{"formula": "amorphous As36S33Se31", "xc": "r²SCAN+rVV10", "remark": "a learned potential made the glass", "ρ [g/cm³]": 3.72}
{"formula": "amorphous Al40Ta35Hf25 oxide", "xc": "r²SCAN+rVV10", "remark": "a learned potential made the glass", "ρ [g/cm³]": 6.822, "Young modulus [GPa]": 125.979, "average cation coordination number": 5.455, "mean bond distance [Å]": 1.960, "E_form [eV/atom]": -3.257}
{"formula": "amorphous Zr39Hf31La30 oxide", "xc": "r²SCAN+rVV10", "remark": "a learned potential made the glass", "ρ [g/cm³]": 7.013, "Young modulus [GPa]": 132.028, "average cation coordination number": 6.718, "mean bond distance [Å]": 2.251, "E_form [eV/atom]": -3.741}
{"formula": "Fe74Ni16B10 glass", "xc": "DFT (r2SCAN)", "remark": "a learned potential made the glass", "ρ [g/cm³]": 7.676, "mean coordination number": 12.34, "mean bond distance [Å]": 2.519, "E_form [eV/atom]": 0.062}
{"formula": "amorphous Si0.66Al0.34O0.915N0.61", "xc": "r²SCAN+rVV10", "remark": "a learned potential made the glass", "ρ [g/cm³]": 2.85}
{"formula": "amorphous Sn72Zn28 oxide", "xc": "r²SCAN+rVV10", "remark": "a learned potential made the glass", "ρ [g/cm³]": 6.425, "Young modulus [GPa]": 115.382, "average cation coordination number": 5.530, "mean bond distance [Å]": 2.054, "E_form [eV/atom]": -1.711}
{"formula": "amorphous Ge40Te32Se28", "xc": "r²SCAN+rVV10", "remark": "a learned potential made the glass", "ρ [g/cm³]": 4.982, "Young modulus [GPa]": 23.355, "mean coordination number": 2.790, "mean bond distance [Å]": 2.553, "E_form [eV/atom]": -0.049}
{"formula": "amorphous As26In17Se57", "xc": "r²SCAN+rVV10", "remark": "a learned potential made the glass", "ρ [g/cm³]": 4.97}
{"formula": "amorphous Ge39S61", "xc": "r²SCAN+rVV10", "remark": "a learned potential made the glass", "ρ [g/cm³]": 3.064, "Young modulus [GPa]": 24.303, "mean coordination number": 2.727, "mean bond distance [Å]": 2.263, "E_form [eV/atom]": -0.251}
{"formula": "amorphous As40Te39Se21", "xc": "r²SCAN+rVV10", "remark": "a learned potential made the glass", "ρ [g/cm³]": 5.092, "Young modulus [GPa]": 18.397, "mean coordination number": 2.440, "mean bond distance [Å]": 2.578, "E_form [eV/atom]": 0.066}
{"formula": "amorphous 78.8SiO2–15.8B2O3–5.5Al2O3 (mol%)", "xc": "r²SCAN+rVV10", "remark": "a learned potential made the glass", "ρ [g/cm³]": 2.133, "Young modulus [GPa]": 56.355, "average cation coordination number": 3.744, "mean bond distance [Å]": 1.580, "E_form [eV/atom]": -2.859}
{"formula": "amorphous 35.1In2O3–48.6ZnO–16.2SnO2 (mol%)", "xc": "r²SCAN+rVV10", "remark": "a learned potential made the glass", "ρ [g/cm³]": 6.521, "Young modulus [GPa]": 110.007, "average cation coordination number": 5.209, "mean bond distance [Å]": 2.103, "E_form [eV/atom]": -1.704}
{"formula": "amorphous Ge48In13Se27Te12", "xc": "r²SCAN+rVV10", "remark": "a learned potential made the glass", "ρ [g/cm³]": 5.33}
{"formula": "amorphous 30.8Al2O3–46.2SnO2–15.4In2O3–7.7Ga2O3 (mol%)", "xc": "r²SCAN+rVV10", "remark": "a learned potential made the glass", "ρ [g/cm³]": 5.41}
{"formula": "amorphous As30Ge11Te43S16", "xc": "r²SCAN+rVV10", "remark": "a learned potential made the glass", "ρ [g/cm³]": 4.81}
{"formula": "amorphous 43.9Al2O3–30.2SiO2–25.9TiO2 (mol%)", "xc": "r²SCAN+rVV10", "remark": "a learned potential made the glass", "ρ [g/cm³]": 3.073, "Young modulus [GPa]": 120.117, "average cation coordination number": 4.577, "mean bond distance [Å]": 1.799, "E_form [eV/atom]": -3.155}
{"formula": "amorphous Ge16Se70S14", "xc": "r²SCAN+rVV10", "remark": "a learned potential made the glass", "ρ [g/cm³]": 3.908, "Young modulus [GPa]": 12.647, "mean coordination number": 2.327, "mean bond distance [Å]": 2.338, "E_form [eV/atom]": -0.063}
{"formula": "amorphous Hf0.78Y0.22O1.087N0.535", "xc": "r²SCAN+rVV10", "remark": "a learned potential made the glass", "ρ [g/cm³]": 8.86}
{"formula": "amorphous Ge38S38Te24", "xc": "r²SCAN+rVV10", "remark": "a learned potential made the glass", "ρ [g/cm³]": 4.08}
{"formula": "Co73B22Sc5 glass", "xc": "DFT (r2SCAN)", "remark": "a learned potential made the glass", "ρ [g/cm³]": 7.80}
{"formula": "amorphous 43.9MgO–40.5SiO2–15.6Sc2O3 (mol%)", "xc": "a learned potential", "ρ [g/cm³]": 2.997, "number density of atoms [atoms/nm³]": 81.583, "average cation coordination number": 4.839}
{"formula": "amorphous Ag3.9Sb33.6Te62.5", "xc": "r²SCAN+rVV10", "remark": "a learned potential made the glass", "ρ [g/cm³]": 5.89}
{"formula": "amorphous 43.9Ga2O3–41.7SnO2–14.4GeO2 (mol%)", "xc": "r²SCAN+rVV10", "remark": "a learned potential made the glass", "ρ [g/cm³]": 5.653, "Young modulus [GPa]": 113.504, "average cation coordination number": 5.005, "mean bond distance [Å]": 1.946, "E_form [eV/atom]": -1.881}
{"formula": "amorphous 89.5SiO2–10.5Al2O3 (mol%)", "xc": "r²SCAN+rVV10", "remark": "a learned potential made the glass", "ρ [g/cm³]": 2.299, "Young modulus [GPa]": 73.914, "average cation coordination number": 4.000, "mean bond distance [Å]": 1.640, "E_form [eV/atom]": -2.993}